DFT results

DFT-PBEsol gives the band of the O-H stretch of OH bonded to Hf (the 2nd highest in wavenumber of 3 such; one mode per cell) at the reacting site before the step Hf-O-H* + ZnEt2 → Hf-O-ZnEt* + C2H6 (earlier: HfCl4 binds at O-H and loses Cl as HCl, then H2O replaces the grafted group's Cl with OH, releasing HCl (three times)) on α-cristobalite SiO2(101) with 4.9 single silanols per nm² (1.6 nm² cell) a mean bond distance of the stretching bonds of 0.969 Å.